ZrTiB (Cm) was studied in DFT (r2SCAN), where its mean distance from Zr to its 3 nearest neighbours equals 2.497 Å and its mean distance from Ti to its 3 nearest neighbours equals 2.401 Å.